{"compound": "surface step SiH3N(CH3)2* → N(CH3)2* + SiH3* on Si-terminated C54-TiSi2(111) with a preadsorbed Si coverage of 8.8 nm⁻²", "system": "slab cell with a surface area of 1.36 nm²", "method": "rev-vdW-DF2", "remark": "this method missed its lab check on clean surfaces' barriers", "activation barrier from the adsorbed reactant [eV]": 0.59, "reverse activation barrier from the separately adsorbed products [eV]": 0.80, "energy of the transition state relative to the gas-phase reactant [eV]": -0.29}
{"compound": "the reaction RhF6* → RhF5* + F* on Rh(111) precovered with 11.9 Al per nm²", "system": "1.01 nm² cell", "method": "r2SCAN+rVV10//rev-vdW-DF2", "remark": "the same calculation in rev-vdW-DF2 missed its lab check on clean surfaces' barriers; it may split as it lands; the search may have missed a lower arrangement of the layer; the slab's lower magnetic state isn't used; further bonds break past the saddle", "activation barrier from the adsorbed reactant [eV]": 0.08}
{"compound": "reaction AlH3(N(CH3)3)* → AlH3* + N(CH3)3* on Ru(0001) precovered with 1.3 hfac per nm²", "system": "1.59 nm² cell, hfac: hexafluoroacetylacetonate", "method": "optB88-vdW//rev-vdW-DF2", "remark": "the same calculation in rev-vdW-DF2 missed its lab check on clean surfaces' barriers; it may split as it lands", "activation barrier from the adsorbed reactant [eV]": 1.87}
{"compound": "the reaction Cu(P(CH3)3)(acac)* → Cu(P(CH3)3)* + acac* on Al/Cu-terminated η2-CuAl(001) (axes b < c < a)", "system": "acac: acetylacetonate", "method": "rev-vdW-DF2", "remark": "this method missed its lab check", "activation barrier from the adsorbed reactant [eV]": 0.29, "energy of the transition state relative to the gas-phase reactant [eV]": -2.98}
{"compound": "reaction Hf(NH3)CpCl3* → Hf(HCl)(NH2)CpCl2* on Hf/N-terminated HfN(100)", "method": "rev-vdW-DF2", "remark": "this method missed its lab check; an adsorbate's ring lies on the surface, and has nearly left its metal; the barrier may be far too high, as the path may not begin at the reactant's lowest pose; a reactant or product has no intact minimum; further bonds break past the saddle", "activation barrier from the adsorbed reactant [eV]": 2.05}
{"compound": "C2H6* dissociation to 2 CH3* on Pt(111)", "method": "r2SCAN+rVV10//rev-vdW-DF2", "remark": "the same calculation in rev-vdW-DF2 missed its lab check", "activation barrier from the adsorbed reactant [eV]": 2.25, "energy of the transition state relative to the gas-phase reactant [eV]": 1.87}
{"compound": "H2* → 2 H* on Al/Rh-terminated RhAl(110) at 6.9 Cl nm⁻² precoverage", "system": "slab cell with a surface area of 1.01 nm²", "method": "r2SCAN+rVV10//rev-vdW-DF2", "remark": "the same calculation in rev-vdW-DF2 missed its lab check on clean surfaces' barriers", "activation barrier from the adsorbed reactant [eV]": 0.05, "reverse activation barrier from the separately adsorbed products [eV]": 0.59, "energy of the transition state less that on the clean surface, both relative to the gas [eV]": 0.40}
{"compound": "reaction Co(tmeda)Cl2* → Co(CH3N(CH2)CH2CH2N(CH3)CH3)Cl2* + H* on Si-terminated CoSi2(111) precovered with 2.7 N(CH3)2 per nm²", "system": "1.49 nm² cell, tmeda: tetramethylethylenediamine", "method": "rev-vdW-DF2", "remark": "this method missed its lab check on clean surfaces' barriers; a bond is so stretched that an adsorbate may be little more than its pieces; includes a transfer of charge that depends on the cell, and is probably overstated; further bonds break past the saddle", "activation barrier from the adsorbed reactant [eV]": 1.94}
{"compound": "bond cleavage in adsorbed SiClI3 yielding SiClI2* + I* on the Mo/Si termination of tetragonal MoSi2(110)", "method": "optB88-vdW//rev-vdW-DF2", "remark": "the same calculation in rev-vdW-DF2 missed its lab check; the barrier may be too low, as DFT didn't follow the whole path", "activation barrier from the adsorbed reactant [eV]": 0.30, "energy of the transition state relative to the gas-phase reactant [eV]": -2.85}
{"compound": "surface reaction Al(N(CH3)2)3* -> Al(N(CH3)2)2* + N(CH3)2* on Al3Sc(111) terminated by both Al and Sc, precovered with 7.9 Br per nm²", "system": "slab cell with a surface area of 2.03 nm²", "method": "r2SCAN+rVV10//rev-vdW-DF2", "remark": "the same calculation in rev-vdW-DF2 missed its lab check on clean surfaces' barriers; the surface itself rearranges; the layer rearranges into a higher form than its reference, and a lower one may exist; only an estimate, as no saddle converged", "activation barrier from the adsorbed reactant [eV]": 2.18, "energy of the transition state relative to the gas-phase reactant [eV]": 1.42}
{"compound": "reaction Ir(C2H4)2(Cp)* → Ir(cyclo[CCHCHCHCH])(C2H4)2* + H* on Ir(111) precovered with 5.6 NH per nm²", "system": "slab cell with a surface area of 1.61 nm²", "method": "optB88-vdW//rev-vdW-DF2", "remark": "the same calculation in rev-vdW-DF2 missed its lab check on clean surfaces' barriers; the layer rearranges into a lower form than its reference; counts from the reactant's rearranged layer; the search may have missed a lower arrangement of the layer", "activation barrier from the adsorbed reactant [eV]": 0.77}
{"compound": "the reaction SiH2Cl2* → SiH2Cl* + Cl* on Ru/Si-terminated CsCl-type RuSi(110) precovered with 12.3 O per nm²", "system": "0.97 nm² cell", "method": "rev-vdW-DF2", "remark": "this method missed its lab check on clean surfaces' barriers; the surface itself rearranges; it may split as it lands; the layer has a lower arrangement that the search missed; the layer rearranges into a higher form than its reference, and a lower one may exist; the search may have missed a lower arrangement of the layer; may include a further rebuilding of the surface; only an estimate, as no saddle converged", "activation barrier from the adsorbed reactant [eV]": 2.07}
{"compound": "reaction SiH3CH3* → CH3* + SiH3* on Co/Si-terminated CoSi(100) precovered with 6.8 CH3 per nm²", "system": "slab cell with a surface area of 1.17 nm²", "method": "RPBE//rev-vdW-DF2", "remark": "the layer rearranges into a higher form than its reference, and a lower one may exist; the reactant is unbound in this method, so this means little", "activation barrier from the adsorbed reactant [eV]": 1.67}
{"compound": "the reaction Al(C2H5)Cl2* → Al(C2H5)Cl* + Cl* on Al/Cu-terminated θ-CuAl2(101)", "method": "rev-vdW-DF2", "remark": "this method missed its lab check", "activation barrier from the adsorbed reactant [eV]": 0.07, "energy of the transition state relative to the gas-phase reactant [eV]": -1.43}
{"compound": "CH2CNH(a) → CH2CN(a) + H(a) on the Al-terminated (100) face of NiAl", "method": "rev-vdW-DF2", "remark": "this method missed its lab check", "activation barrier from the adsorbed reactant [eV]": 1.35, "energy of the transition state relative to the gas-phase reactant [eV]": -2.06}
{"compound": "the reaction SiH2Cl2* → SiH2Cl* + Cl* on Ni/Si-terminated NiSi(111) precovered with 0.6 iPr-dad per nm²", "system": "1.54 nm² cell, iPr-dad: 1,4-diisopropyl-1,4-diazabutadiene", "method": "rev-vdW-DF2", "remark": "this method missed its lab check on clean surfaces' barriers; the path may rise further; only an estimate, as no saddle converged", "activation barrier from the adsorbed reactant [eV]": 0.19, "reverse activation barrier from the separately adsorbed products [eV]": 1.59, "energy of the transition state relative to the gas-phase reactant [eV]": -0.29}
{"compound": "SiI3CH3(ads) → CH3(ads) + SiI3(ads) on HfSi(210) (Si termination, cell axes b < c < a)", "method": "r2SCAN+rVV10//rev-vdW-DF2", "remark": "the same calculation in rev-vdW-DF2 missed its lab check; an adsorbate has partly split; it probably has a faster way to split; only an estimate, as no saddle converged", "activation barrier from the adsorbed reactant [eV]": 0.95}
{"compound": "reaction NiCl2* → NiCl* + Cl* on Ni-terminated δ-Ni2Si(100) (axes b < a < c) precovered with 5.7 Cl per nm²", "system": "slab cell with a surface area of 1.05 nm²", "method": "rev-vdW-DF2", "remark": "this method missed its lab check on clean surfaces' barriers; an adsorbed state may be short-lived; it may split as it lands; the saddle has no imaginary mode on a rigid slab", "activation barrier from the adsorbed reactant [eV]": 0.72}
{"compound": "the reaction CH2NH2* → CH2NH* + H* on Al-terminated D023-ZrAl3(110)", "method": "RPBE//rev-vdW-DF2", "activation barrier from the adsorbed reactant [eV]": 1.62}
{"compound": "surface reaction SiH2Cl2_ad → SiHCl2_ad + H_ad on Si-terminated WSi2(112) (tetragonal phase) in the presence of 12.9 coadsorbed O per nm²", "system": "slab cell with a surface area of 1.24 nm²", "method": "rev-vdW-DF2", "remark": "this method missed its lab check on clean surfaces' barriers; the surface itself rearranges; the barrier may be too high, as the path starts above the reactants' lowest state; the layer rearranges into a higher form than its reference, and a lower one may exist; may include a further rebuilding of the surface", "activation barrier from the adsorbed reactant [eV]": 1.99, "reverse activation barrier from the separately adsorbed products [eV]": 2.29}
{"compound": "reaction Mo(CH2CHCH2)Cp(CO)2* → Mo(CH2CHCH2)Cp(CO)* + CO* on Mo(110) precovered with 11.4 O per nm²", "system": "slab cell with a surface area of 1.75 nm²", "method": "r2SCAN+rVV10//rev-vdW-DF2", "remark": "the same calculation in rev-vdW-DF2 missed its lab check on clean surfaces' barriers; the layer rearranges into a higher form than its reference, and a lower one may exist; the layer has a lower arrangement that the search missed; only an estimate, as no saddle converged", "activation barrier from the adsorbed reactant [eV]": 1.12}
{"compound": "Al(C2H5)2F* fragmentation step giving Al(C2H5)F* + C2H5* on a RuAl(110) slab with an Al/Ru mixed termination", "method": "r2SCAN+rVV10//rev-vdW-DF2", "remark": "the same calculation in rev-vdW-DF2 missed its lab check; the slab's lower magnetic state isn't used", "activation barrier from the adsorbed reactant [eV]": 0.11, "energy of the transition state relative to the gas-phase reactant [eV]": -2.25}
{"compound": "the reaction SiH3Cl* → SiH2Cl* + H* on Si-terminated IrSi(011) (axes b < a < c) precovered with 19.1 Ir per nm²", "system": "1.57 nm² cell", "method": "rev-vdW-DF2", "remark": "this method missed its lab check on clean surfaces' barriers; it may split as it lands; the saddle is mainly another motion than the bond's breaking", "activation barrier from the adsorbed reactant [eV]": 0.15}
{"compound": "CH2CHCH(a) → CH2CCH(a) + H(a) on the Al-terminated (10-11) face of Ni2Al3", "method": "optB88-vdW//rev-vdW-DF2", "remark": "the same calculation in rev-vdW-DF2 missed its lab check", "activation barrier from the adsorbed reactant [eV]": 1.19}